With PET-OMAD-S (machine-learned potential), we obtain for Ga₂Te₂S (space group Cc, No. 9) (remark: doubtful: the cell and its end members may not have kept one structure) an energy of mixing ΔE_mix (reference states: Ga₂S₃ and Ga₂Te₃, both in space group Cc) of 29.75 meV/atom.